Calculated properties

crystal & space group & case & functional & remark & ΔE$_{sub}$ [eV] \\
\hline
CaO$_6$V$_2$ & C2/m, No. 12 & W-for-vanadium substitution, on 1 of 6 sublattice sites & GAM & doubtful: it includes the strain energy of another functional's geometry & 1.1 \\
Rh$_3$W & P6$_3$/mmc, No. 194 & Mo-for-W substitution, on 1 of 6 sublattice sites & DFT-HSE06 & - & 0.2 \\
O$_2$Ru & Pa$\bar{3}$, No. 205 & Cu-for-Ru substitution, on 1 of 8 sublattice sites & AM05 & doubtful: it includes the strain energy of another functional's geometry & 1.8 \\
InMnTi$_2$ & P4/mmm, No. 123 & Hg-for-In substitution, on 1 of 8 sublattice sites & MACE-MPA-0 (machine-learned potential) & doubtful: it relaxed to a cell whose proportions differ from the given one's by over 8% & 0.2 \\
Ca4MgAu & F-43m & Ag substituting for Mg, 1 in 4 & r2SCAN+SOC & - & -0.1 \\
CGeSi & Cm, No. 8 & B-for-C substitution (site 1 of 2), on 1 of 12 sublattice sites & DFT-r2SCAN & - & -1.3 \\
CrIn$_2$O$_6$Sc & R3, No. 146 & Sn-for-In substitution (site 2 of 2), on 1 of 8 sublattice sites & DFT-r2SCAN & - & 1.6 \\
BPd$_3$ & Pnma, No. 62 & Ni-for-Pd substitution (14-fold site), on 1 of 24 sublattice sites & DFT-r2SCAN & - & 0.6 \\
stannite-type Cu$_2$GeS$_4$Zn & - & Mo-for-Cu substitution, on 1 of 10 sublattice sites & PET-OMat-S (machine-learned potential) & - & 2.4 \\
AgAu$_2$InMg$_2$Y$_3$ & Cm, No. 8 & Cu-for-Au substitution, on 1 of 6 sublattice sites & WC & doubtful: it includes the strain energy of another functional's geometry & 1.5 \\
SnTa$_3$ & Pm$\bar{3}$n, No. 223 & W-for-Sn substitution, on 1 of 8 sublattice sites & MACE-MPA-0 (machine-learned potential) & - & 0.7 \\
Ag$_2$CuS$_4$Ti & I$\bar{4}$2m, No. 121 & Cr-for-Ti substitution, on 1 of 4 sublattice sites & SevenNet-l3i5 (machine-learned potential) & - & 2.0 \\
InNa$_5$S$_4$ & P2$_1$/m, No. 11 & Sn-for-In substitution, on 1 of 4 sublattice sites & MACE-MPA-0 (machine-learned potential) & - & 0.7 \\
Zn5SSe2Te2 & I-4m2 & Al substituting for Zn (next to 4 Te), 1 in 15 & r2SCAN+D3(BJ)-ATM & - & 1.6 \\
Sr3HfGe2O9 & P-3m1 & S substituting for O (next to 1 Ge and 1 Hf), 1 in 27 & DFT-r2SCAN & - & 4.6 \\
perovskite YGaO3 & Pnma & P substituting for O (4-fold site), 1 in 24 & SevenNet-l3i5 (machine-learned potential) & - & 6.2 \\